When a film of Pm-3m HoHg(110) on I-42d CuAlS2(110) is calculated with r2SCAN+rVV10 with HSE06 band edges (remark: this method failed a lab check: a barrier's change between two metals on one substrate; 4f levels left out), the electron barrier is 1.23 eV and the hole barrier is 1.91 eV. When I4/mmm Ca4Bi2O(001) on P43212 ZnP2(001) is calculated with r2SCAN+rVV10 with HSE06 band edges, the valence offset (film less substrate) is 1.83 eV and the conduction offset (film less substrate) is 0.63 eV. When a crystalline CdSc/a-HfO2 stack is calculated with r2SCAN with HSE06 band edges (remark: a learned potential made the glass; doubtful), the hole barrier is 4.50 eV. We ran r2SCAN+rVV10 with HSE06 band edges on the P21/c NdSe2(100)/F-43m BeTe(110) heterojunction (remark: 4f levels left out) and found that its valence offset (film less substrate) is -0.29 eV and its conduction offset (film less substrate) is -2.23 eV. We ran r2SCAN+rVV10 on I41/amd Sn(100)/P21212 As2SO6(001) and found that its shortest distance across is 3.05 Å and its interface dipole is -0.09 eV. When Fm-3m Pt(100)/P4mm BaTiO3(100) is calculated with r2SCAN+rVV10 (remark: this method failed a lab check: work of separation), the work of separation is 2.09 J/m². When a film of Pm-3m CuAu3(110) on Pnma YScO3(001) is calculated with r2SCAN+rVV10 with HSE06 band edges (remark: this method failed a lab check: a barrier's change between two metals on one substrate), the electron barrier is 4.05 eV and the hole barrier is 2.25 eV. When Fm-3m Rh2P(110) on Amm2 BaTiO3(010) is calculated with r2SCAN+rVV10 (remark: this method failed a lab check: work of separation), the work of separation is 1.21 J/m². We ran r2SCAN+rVV10 with HSE06 band edges on P42/mnm TaO2(110) on P3121 Te(10-10) (remark: this method failed a lab check: a barrier's change between two metals on one substrate) and found that its electron barrier is 0.48 eV and its hole barrier is -0.07 eV. We ran r2SCAN on the Nb3Pt/BP(001) metal-semiconductor junction and found that its interface energy is 1.39 J/m². When a-B0.5Ga0.5O1.09N0.27 on top of 4H-SiC is calculated with r2SCAN (remark: a learned potential made the glass), the insulator density is 3.406 g/cm³ and the insulator's optical permittivity is 2.925. When Cmcm TiSi2(021)/Ia-3 Gd2O3(110) is calculated with r2SCAN+rVV10, the shortest distance across is 1.72 Å and the interface dipole is 3.03 eV. We ran r2SCAN+rVV10 on I-42d MgSiAs2(110)/I-42d ZnSiAs2(110) and found that its work of separation is 0.99 J/m², its shortest distance across is 2.34 Å and its interface dipole is -0.28 eV. When the Er3Si5/Si(100) metal-semiconductor junction, with interfacial F is calculated with r2SCAN with HSE06 band edges (remark: this method failed its lab check; 4f levels left out), the electron barrier is 0.17 eV and the hole barrier is 0.95 eV. We ran r2SCAN+rVV10 on P63/mmc BaAgSb(0001)/P63/mmc InSe(0001) and found that its work of separation is 0.57 J/m², its shortest distance across is 3.17 Å and its interface dipole is -2.96 eV. We ran r2SCAN+rVV10 with HSE06 band edges on the P63mc CuI(11-20)/I41/a NbO2(101) heterojunction and found that its valence offset (film less substrate) is -0.76 eV and its conduction offset (film less substrate) is 0.31 eV. When Co(0001) on Ti-ended Ti5Si3(0001) (Mn5Si3 structure) is calculated with r2SCAN+rVV10, the spacing is 1.50 Å. We ran r2SCAN+rVV10 on the F-43m ZnTe(110)/F-43m CdSe(110) heterojunction and found that its valence offset (film less substrate) is 0.84 eV. As measured, the interface of ZnTe with CdSe (zincblende) has a valence band offset of 0.64 eV (in size, film, type II alignment, x-ray photoelectron spectroscopy). We ran r2SCAN+rVV10 on Pm-3m RbMnF3(100)/Im-3 IrP3(100) and found that its work of separation is 0.65 J/m², its shortest distance across is 2.44 Å and its interface dipole is -0.99 eV. When α-FeSi2 on InGaAs2(001) is calculated with r2SCAN with HSE06 band edges (remark: this method failed a lab check: a barrier's change between two contacts on one III–V crystal; this method failed a lab check: a barrier's change between two nitrides or other such compounds on Si or Ge), the electron barrier is -0.21 eV and the hole barrier is 0.73 eV. When Pnma IrSi(010)/F-43m SiC(111)B is calculated with r2SCAN+rVV10 (remark: this method failed a lab check: work of separation), the work of separation is 4.51 J/m². When the Zr3Si2/InP(110) metal-semiconductor junction is calculated with r2SCAN with HSE06 band edges (remark: this method failed its lab check), the electron barrier is 0.30 eV and the hole barrier is 1.04 eV. When the interface of Ba0.5Ca0.5ZrO3 with SrZr0.75Hf0.25O3, coherently strained to (001)-oriented PrScO3 is calculated with a dielectric-dependent hybrid + spin-orbit coupling, the hole barrier from the first layer into the second is -0.004 eV, the calculated first layer's gap is 5.530 eV and the calculated second layer's gap is 6.002 eV. When the interface of Cd0.1875Mg0.8125Se with CdS, coherently strained to (001)-oriented InP is calculated with HSE06 + spin-orbit coupling, the electron barrier from the first layer into the second is -0.916 eV, the hole barrier from the first layer into the second is -0.004 eV, the calculated first layer's gap is 3.011 eV and the calculated second layer's gap is 2.092 eV. When I-42d ZnSnP2(110) on F-43m ZnSe(110) is calculated with r2SCAN+rVV10 (remark: not checked against measurements), the valence offset (film less substrate) is 0.49 eV and the conduction offset (film less substrate) is 0.00 eV. We ran r2SCAN+rVV10 with HSE06 band edges on the Fm-3m CeO2(111)/C2/m Gd3BiO3(20-1) heterojunction (remark: 4f levels left out) and found that its valence offset (film less substrate) is -3.30 eV and its conduction offset (film less substrate) is -0.44 eV. When a film of I4/mcm Ir3Si(001) on Fm-3m NaI(100) is calculated with r2SCAN+rVV10 with HSE06 band edges (remark: this method failed a lab check: a barrier's change between two metals on one substrate), the electron barrier is 1.81 eV and the hole barrier is 2.66 eV. We ran r2SCAN on Al in place of Si at the interface of CoSi2(001) on Si(001), with half a plane of Co (0.84×10¹⁴ per cm²) (remark: an idealized interface; this method failed its lab check) and found that its shift of the electron barrier (doped less clean) is 0.00 eV. When R-3m KErS2(10-14)/P-42m AgIn5Se8(001) is calculated with r2SCAN+rVV10, the work of separation is 0.51 J/m², the shortest distance across is 2.46 Å and the interface dipole is -0.51 eV. We ran r2SCAN+rVV10 with HSE06 band edges on Cu(111) on Li2CO3(001) (zabuyelite structure) and found that its electron barrier is 4.10 eV. When F-43m GaP(110)/Fd-3m Si(110) is calculated with r2SCAN+rVV10, the work of separation is 2.81 J/m², the shortest distance across is 2.27 Å and the interface dipole is -0.16 eV. We ran r2SCAN on the Ta2Ni/InGaAs2(001) metal-semiconductor junction and found that its interface energy is 0.52 J/m².